{"formula": "FeNiB2", "sg": "Pmmn", "xc": "r²SCAN", "mass density [g/cc]": 7.10, "energy of cohesion [eV per atom]": 5.68, "density of states at the Fermi level [per eV per atom]": 0.384}
{"formula": "GdOs2CP", "sg": "Cmcm", "xc": "r²SCAN", "magnetization M [μB per atom]": 0.00}
{"formula": "LuRhZn", "sg": "Pnma", "xc": "r²SCAN", "formation energy [eV per atom]": -0.77}
{"formula": "YNiIr4", "sg": "P-6m2", "xc": "r²SCAN", "mass density [g/cc]": 15.42, "formation energy with respect to competing phases [meV per atom]": 41, "energy of cohesion [eV per atom]": 6.61, "density of states at the Fermi level [per eV per atom]": 0.75}
{"formula": "Ca5Pb3", "sg": "P63/mcm", "xc": "GGA-PBE", "mass density [g/cc]": 5.07, "formation energy with respect to competing phases [meV per atom]": 20, "energy of cohesion [eV per atom]": 2.83, "density of states at the Fermi level [per eV per atom]": 0.79}
{"formula": "Cs2InSbI6", "sg": "C2/m", "xc": "HSE06", "calculated smallest direct gap [eV]": 0.41}
{"formula": "Lu(OH)3", "sg": "P63", "xc": "r2SCAN+rVV10", "mass density [g/cc]": 5.73, "formation energy with respect to competing phases [meV per atom]": 30, "energy of cohesion [eV per atom]": 4.96}
{"formula": "La3AuO6", "sg": "P2/m", "xc": "r²SCAN", "formation energy [eV per atom]": -2.92}